First-principles data

* KBr2Cl (space group P2/m), gap: HSE06, wavelength: 589, thickness: 500: r²SCAN+rVV10 with independent particles and HSE06's gap, where absorption reaches 1 per μm (remark: by direct transitions alone, 0.40 eV above the indirect gap) E(α = 1 μm⁻¹) 3.14 eV